Within HSE06, ScAl$_{7}$O$_{12}$ [R$\bar{3}$] is found to have a calculated band gap of 6.42 eV.
Within r²SCAN+rVV10, FeZr4Ru3Te4 [P-43m] is found to have a bulk modulus of 154 GPa.
In$_{5}$Ga$_{2}$AlAs$_{8}$ [I$\bar{4}$m2] was studied in HSE06, where its calculated band gap with spin-orbit coupling equals 0.61 eV, its density equals 5.29 g/cm³ and its energy above competing phases equals 21 meV/atom.
the (10$\bar{1}$3) Ti$_{3}$TaO$_{2}$ surface [P$\bar{6}$m2] was studied in r²SCAN, where its surface energy equals 2.11 J/m².
the (2$\bar{1}$$\bar{1}$1) Ru$_{3}$B surface [P$\bar{3}$1m] was studied in r²SCAN, where its surface energy equals 1.74 J/m².
Within r²SCAN, ZrMnNi4 [F-43m] is found to have a net magnetic moment of 0.85 μB per atom.
Cs$_{3}$Hf$_{12}$N$_{16}$ [R32] was studied in r²SCAN+rVV10, where its density equals 10.07 g/cm³, its energy above competing phases equals 17 meV/atom, its cohesive energy equals 6.88 eV/atom and its states at Fermi level equals 0.16 per eV per atom.
Within r²SCAN, K$_{2}$LiAgP$_{2}$O$_{7}$ [C222$_{1}$] is found to have a volume of 13.6 Å³ per atom.